First-principles data

| Formula | Symmetry | System | Method | Remark | Result |
|---|---|---|---|---|---|
| GeSb2Te4 | Pbam, No. 55 | neutral point defect Sb_Ge, 28-atom cell, μ_i = μ_i(pure element) | PET-OMAD-S (machine-learned potential) | doubtful: it includes the strain energy of another functional's geometry | formation energy -0.04 eV |
| TaRu3 | P63/mmc, No. 194 | - | r2SCAN | - | density of states within about 0.4 eV of the Fermi level 1.116 states/eV per atom |